Computed values

SrCaTiO4 (space group I4mm) by r2SCAN => effective mass of electrons 0.67 m_0
Rb₂AcPuO₆ (space group #225) by r2SCAN => effective mass of electrons 24.00 m_0
C8H7NdO9 (space group P-1) by r2SCAN+rVV10 => effective mass of electrons 3.30 m_0
FeSb₂F₈ (space group #2) by r2SCAN+U+rVV10 => effective mass of electrons 2.50 m_0
C14H16O2 (space group P21) by r2SCAN+rVV10 => effective mass of electrons 8.60 m_0
C10H12AgF4N2NbO3 (space group Cmme) by r2SCAN+rVV10 => effective mass of electrons 1.70 m_0
CsBiBeS₃ (space group #11) by r2SCAN+rVV10 => effective mass of electrons 0.76 m_0
ZnVMoO₄ (space group #15) by r2SCAN+U => effective mass of electrons 2.80 m_0
RbScSe₂ (space group #194) by r2SCAN+rVV10 => effective mass of electrons 0.72 m_0
ScCrS3 (space group R-3) by r2SCAN => effective mass of electrons 1.30 m_0
NbHTeSe (space group #160) by r2SCAN+rVV10 => effective mass of electrons 0.55 m_0
CaZnPI (space group #166) by r2SCAN+rVV10 => effective mass of electrons 0.21 m_0
TlHg₅Cl₁₁ (space group #12) by r2SCAN+rVV10 => effective mass of electrons 0.60 m_0
BaP₆N₁₂H₄ (space group #42) by r2SCAN => effective mass of electrons 0.86 m_0
Rb₃UNp₂Se₆ (space group #12) by r2SCAN+rVV10 => effective mass of electrons 0.42 m_0
Rb₃Y₃NpTe₈ (space group #166) by r2SCAN+rVV10 => effective mass of electrons 3.60 m_0
HgMn3Cl8 (space group R-3m) by r2SCAN+U+rVV10 => effective mass of electrons 0.53 m_0
CaTiF₆ (calcium hexafluorotitanate) (space group #12) by r2SCAN => effective mass of electrons 8.90 m_0
Cs₂LiFe₃F₁₂ (space group #166) by r2SCAN+U => effective mass of electrons 10.00 m_0
K₂VF₆ (space group #12) by r2SCAN+U => effective mass of electrons 22.00 m_0
C₆H₂ClLi₂N₉ (space group #1) by r2SCAN+rVV10 => effective mass of electrons 1.80 m_0
dolomite-type BaSn(BO₃)₂ by r2SCAN => effective mass of electrons 0.69 m_0
Tl₅I₄Br (space group #71) by r2SCAN+rVV10 => effective mass of electrons 0.37 m_0
Na₂CeBiS₄ (space group #10) by r2SCAN => effective mass of electrons 0.49 m_0
Na₂ScCrF₈ (space group #65) by r2SCAN+U => effective mass of electrons 29.00 m_0
Cs₂KEuCl₆ (space group #225) by r2SCAN+rVV10 => effective mass of electrons 13.00 m_0
MnHf(SO₄)₃ (space group #161) by r2SCAN+U => effective mass of electrons 3.60 m_0
Fr₂PdS₂ (space group #71) by r2SCAN+rVV10 => effective mass of electrons 1.70 m_0
Yb(CH₃ON)₂(HCO₂)₃ (space group #5) by r2SCAN => effective mass of electrons 50.00 m_0
C₁₆H₁₀ (space group #14) by r2SCAN+rVV10 => effective mass of electrons 1.40 m_0
GaZrSbO₆ (space group #102) by r2SCAN => effective mass of electrons 0.49 m_0
Sr₂ZnMoO₆ (space group #12) by r2SCAN => effective mass of electrons 2.10 m_0